{"compound": "KNb6Se8", "space_group": "P-6", "method": "r2SCAN", "volumetric mass density [g/cm^3]": 6.52, "decomposition energy ΔEd (compound minus competing phases) [meV/atom]": -3, "atomization energy per atom [eV/atom]": 5.06, "density of states at the Fermi level [per eV per atom]": 0.15}
{"compound": "PS5Sc7", "space_group": "Cmcm", "method": "LDA", "volumetric mass density [g/cm^3]": 3.80, "decomposition energy ΔEd (compound minus competing phases) [meV/atom]": 13, "density of states at the Fermi level [per eV per atom]": 0.63}